Simulation summary

| crystal | space group | case | theory | remark | result |
|---|---|---|---|---|---|
| α-cristobalite SiO2(101) surface with 2.4 OSi(CH3)3 and 2.4 OH groups per nm² | - | surface C atom (bonded to 3 H, and to S of the adsorbate; 1.2 Å below the adsorbate-free surface's top heavy atom) beside reacted atomic S (turned into CH3S (with CH3 from the slab, on Si)), coverage 0.61 per nm² | HSE06 ΔSCF on r²SCAN+rVV10 geometries | its lab check passed, but had no case like this; one of several forms of this termination; other products may be lower | BE(C 1s) relative to E_vac of the surface prior to adsorption (single-line experimental calibration) 289.92 eV |
| cleavage of the Si–N bond by aqueous F⁻ in the SiF3-NHCH3 cluster model of SiCN | - | 3 further explicit waters, etchant at 1 mol/L, associative path | ωB97M-V/SMD//B3LYP-D4 | this method missed its lab check; no saddle was found, so a constrained structure stands in for it | ΔG of TS1 for Si-F bond formation at 25 °C with respect to the separate reactants 26.9 kJ mol⁻¹ |
| amorphous Ga-Zn oxide (Ga:Zn = 1:5) | - | O atom (bonded to 4 Zn; to 3 Zn without the defect; 3.62 Å from the defect) at interstitial H (charge -1; as a hydroxyl; nearest metals Zn at 2.4 Å, Zn at 2.6 Å, Zn at 2.7 Å, Zn at 2.7 Å and Zn at 2.7 Å) | LAK on r²SCAN geometries | such values missed their lab check; a learned potential made the glass; metals trap two of the electrons, and in HSE06 such forms are almost never as stable as charge +1; includes a lasting rearrangement of the glass | ¹⁷O quadrupole coupling C_Q (eQV_zz/h) 1.47 MHz |
| amorphous In-Zn-O with In:Zn = 1:1 | - | O atom (bonded to 2 In and 2 Zn at 1.85 to 2.36 Å), defect-free, quenched sample 7 | r2SCAN meta-GGA | such values missed their lab check; a learned potential made the glass | ¹⁷O quadrupole coupling C_Q (eQV_zz/h) 2.65 MHz; quadrupolar asymmetry parameter η_Q 0.65 |
| m-ZrO2 | - | Au on the Zr site (Au(Zr)), net spin 1 μB at charge 0 and 0 μB at charge -1 | HSE06 hybrid DFT | one charge is never the lowest (negative U); from an extrapolated curve; such barriers missed their lab check, and real ones can be far lower | Marcus activation energy for electron capture by the defect in charge state 0 1.44 eV |
| HfC | Fm-3m | Au on the Hf site (Au(Hf)) | optB86b-vdW on r²SCAN geometries | not checked against measurements | defect formation energy of dissolved Au, chemical potentials fixed by bulk Au and bulk Hf 7.13 eV |
| clean wurtzite ZnO(10-10) | - | band of the Zn-O stretch of O bonded to Hf and three Zn (mixed with the motion of the slab's own bonds; one mode per cell) at the reacting site after the step HfCl4 → HfCl3* + Cl*, 1.3 nm² cell | r²SCAN+rVV10 | such values missed their lab check in r2SCAN+rVV10; the product may have lower forms; less sure, as it couples to atoms that were held | ν̃_harm 449 cm-1 |
| bare Ni(111) surface | - | ordered monolayer of the phosphonic acid C10H6F17O3P (R-PO(OH)2 → RPO3H* + ½ H2, R = 1H,1H,2H,2H-perfluorodecyl), 2.4 molecules per nm², 1 per cell | r²SCAN+rVV10 on rev-vdW-DF2 geometries | not checked against measurements | average reaction energy per adsorbate (uncoated surface and gas as reference, negative = favourable) -2.57 eV; bare-substrate work function 5.02 eV |
| clean α-Al2O3(1-102) slab | - | Cl atom (bonded to Hf) of intact adsorbed HfCl4, coverage 0.82 per nm² | HSE06 ΔSCF on r²SCAN+rVV10 geometries | its lab check passed, but had no case like this | BE(Cl 2p3/2) relative to E_vac of the surface prior to adsorption (single-line experimental calibration) 203.45 eV |
| amorphous In-Zn-O with In:Zn = 2:1 | - | In atom (bonded to 5 O; 2.80 Å from the defect) at two interstitial H from a split H2 (charge 0; as one H on metal and a hydroxyl; the metals nearest to either H are Zn at 1.7 Å, In at 2.1 Å, In at 2.6 Å, In at 2.8 Å and In at 2.9 Å) | r2SCAN meta-GGA | such values missed their lab check, which had only other elements; a learned potential made the glass | ¹¹⁵In NQCC (C_Q) 162 MHz; quadrupolar asymmetry parameter η_Q 0.76 |
| diamond cubic Si | Fd-3m | Al on Si's site next to interstitial Ni, net spin 1 μB at charge 0 and 0 μB at charge -1 | DD-r²SCAN | such barriers missed their lab check, and real ones can be far lower | activation barrier for capture of a hole at charge -1, Marcus model 0.63 eV |
| clean (10-10) surface of AlN | - | Si atom (in C5H16NSi2; bonded to N and 2 C, and to N of the surface) of reacted SiMe3(NHSiMe3) (split into C5H16NSi2 (on Al and N) and CH3 (on Al)), coverage 0.59 per nm² | r²SCAN ΔSCF on r²SCAN+rVV10 geometries | not checked against measurements; other products may be lower | Si 2p3/2 CLS vs. Si bonded to N and 3 C in gas-phase SiMe3(NHSiMe3) 0.37 eV; initial-state part of the Si 2p3/2 shift (relative to Si bonded to N and 3 C in gaseous SiMe3(NHSiMe3)) 1.57 eV; final-state (screening) part of the Si 2p3/2 shift (relative to Si bonded to N and 3 C in gaseous SiMe3(NHSiMe3)) -1.20 eV |
| Ir(cycloocta-1,5-diene)(C5H5)_ads + O_ads → Ir(cyclo[CH2CH2CHCHCH2CHCHCH])(C5H5)_ads + OH_ads on the (100) facet of iridium | - | cod: 1,5-cyclooctadiene | harmonic transition-state theory on RPBE//rev-vdW-DF2 | an adsorbate's ring lies on the surface, and has nearly left its metal | common logarithm of the rate constant of the back reaction in s⁻¹ per site, at 300 °C and unit coverages -12.0 |
| HF-induced Si-Cl cleavage in Si(SiH3)3-Cl (halogen-etched Si cluster model, aqueous) | - | 6 further explicit waters, etchant at 1 mol/L, associative path | ωB97M-V/SMD//B3LYP-D4 | this method missed its lab check | electronic energy of the entrance-channel complex relative to the separated-reactant asymptote -33.4 kJ mol⁻¹; E_el(adduct intermediate) − E_el(separated reactants) -65.0 kJ mol⁻¹; electronic energy of the post-reactive complex measured from the reactants at infinite separation -81.7 kJ mol⁻¹ |
| unsupported (101) nanosheet comprising 3 cationic layers of m-HfO2 (P21/c) | - | bare | LDA on r²SCAN+rVV10 geometries | not checked against measurements; the film left that phase as it relaxed, and what it became depends on the search | slab energy in excess of the bulk crystal divided by the total area of both surfaces 1.499 J m-2; energy with respect to the bulk monoclinic (P21/c) phase 1273.1 meV per cation |
| TiO2 (amorphous) | - | one N2 molecule, at one cell's bottleneck, in a ring of 7 Ti and 7 O atoms, centred 1.51 Å from the nearest atom of the undisturbed glass, closest contact N to Ti 2.21 Å | r²SCAN+rVV10 | a learned potential made the glass; bonds of the glass change; a lower path may be missing | jump distance 3.5 Å; largest net atomic displacement in the glass network on barrier crossing 2.2 Å; barrier height of that single hop above the higher of its two minima, at coarser numerical settings 0.48 eV; E_TS − E(deeper site) for that single hop at coarser settings 2.52 eV |
| 3C-SiC | - | Ir on the Si site (Ir(Si)), 3C polytype, charge 0, spin 1/2, about Cs symmetry, nucleus: Si with 4 C at 1.88 to 1.91 Å, 3.1 Å from the atom with the most spin | HSE06 hybrid DFT | probably depends on the cell's size; the isotropic part lacks core polarization | smallest-magnitude principal value of the ²⁹Si hyperfine tensor -9.86 MHz; median-magnitude eigenvalue of A(²⁹Si) -10.0 MHz; largest-magnitude principal value of the ²⁹Si hyperfine tensor -12.2 MHz |
| dissociation of adsorbed SiClI into SiCl* and I* on Si-terminated Mo5Si3(110) | - | - | optB88-vdW//rev-vdW-DF2 | not checked against measurements | reaction energy E_rxn, non-interacting separate adsorbates -0.58 eV |
| Si on C's site near the interface of nitrided SiO2 on the polar faces of 4H-SiC | - | 0.7 Å into the 4H-SiC from interface 1, the Si face, (0001), of 4H-SiC against nitrided SiO2, at a site bonded to 4 Si | HSE06 hybrid DFT | one site in one model | net spin magnetic moment in charge state 0 0.00 Bohr magnetons; shortest bond distance from the Si atom, to a neighbouring C, charge state 0 1.892 Å; IAO atomic charge of Si for the defect in charge state 0 0.78 e |
| reaction Al(dmap)Cl2* → AlCl2* + dmap* on Al/Cu-terminated η2-CuAl(001) (axes b < c < a) | - | dmap: 1-dimethylamino-2-propoxide | optB88-vdW//rev-vdW-DF2 | this method puts whole depositions too far uphill | reaction energy E_rxn, non-interacting separate adsorbates 0.33 eV |
| C_Ga near the SiO2/GaN heterointerface on the polar faces | - | 3.7 Å into the GaN from interface 1, the Ga face, (0001), of GaN against SiO2 | TASK | one site in one model; shallow levels aren't counted | stable charge state q at E_F = E_V (GaN) 1 e; lowest-energy charge state with the Fermi level at the GaN CBM -1 e |
| reaction SiN(CH3)2* → N(CH3)2* + Si* on Ni/Si-terminated NiSi(010) (axes b < a < c) | - | - | optB88-vdW//rev-vdW-DF2 | the same calculation in rev-vdW-DF2 missed its lab check | intrinsic activation energy of the surface step, from the adsorbed reactant 0.25 eV |
| diamond(100)-(2×1), with one H on each dimer atom | - | etch step (*C)2(*CH)CH + NF2(g) → (*C)2(*CH)C• + NHF2(g) (NF2• taking H), 1.01 nm² cell | transition-state theory on RPBE//r²SCAN+rVV10 | r2SCAN+rVV10 missed its lab check on barriers; semilocal DFT tends to lower or remove radicals' barriers; the products lie above the transition state | log base 10 of the number of barrier crossings per second per open site from the gas at 25 °C and 1 Torr -16.9; log base 10 of the number of barrier crossings per second per open site from the gas at 250 °C and 1 Torr -8.6; log base 10 of the number of barrier crossings per second per open site from the gas at 600 °C and 1 Torr -4.0 |
| c-In2O3 | - | Ir on the In site (Ir(In)), on the In site with 6 O neighbours at a mean 2.18 Å, net spin 1 μB at charge +1 and 0 μB at charge 0 | HISS | the carrier changes its orbital on the way; the host also self-traps holes; from an extrapolated curve; such barriers missed their lab check, and real ones can be far lower | classical hole capture barrier at charge 0 from the configuration coordinate diagram 0.92 eV |